Calculated properties

| Crystal | Case | Method | Remark | Result |
|---|---|---|---|---|
| a-Si3N4 with 4.3 NH2/nm² and 4.3 NH/nm² | tetrakis(dimethylamido)hafnium adsorbed on a full inhibitor layer of pivalic acid (bound by tBuCOOH + NH2* → C5H9O2* + NH3; 3.4 per nm²), 1.16 nm² supercell, gas pressure 10 Pa | transition-state theory on optB88-vdW//r2SCAN+rVV10 | not checked against measurements; one patch of a glass that a learned potential made; the slab has a lower form; with estimated vibrations | log10 of the equilibrium fractional coverage by the intact molecule, ignoring reactions (250 °C) -7.6 |
| gas-phase dissociation AsH2(NMe2)⁺ → AsH(NMe2)⁺ + H | - | ωB97M-V//ωB97X-D3(BJ) | not checked against measurements | dissociation energy at 0 K 1.86 eV |
| elementary step SiHI2* → SiI2* + H* on the Ni-terminated (100) surface of δ-Ni2Si (axes b < a < c) | - | harmonic transition-state theory on RPBE//rev-vdW-DF2 | - | log10 of the forward rate constant in s⁻¹ (200 °C) 10.6; log10 of the forward rate constant in s⁻¹ (300 °C) 11.1; log10 of the forward rate constant in s⁻¹ (400 °C) 11.4 |
| gaseous methylsilane (SiH3Me) | C atom (bonded to 3 H and Si), isolated gas-phase molecule | r2SCAN ΔSCF on r2SCAN+rVV10 geometries | - | core-level C 1s binding energy (from the vacuum level, calibrated to one measured line) 290.42 eV; core-level C 1s binding-energy shift (relative to C bonded to 4 H in gaseous CH4) -0.42 eV; initial-state part of the C 1s shift (relative to C bonded to 4 H in gaseous CH4) 0.26 eV; final-state (screening) part of the C 1s shift (relative to C bonded to 4 H in gaseous CH4) -0.68 eV |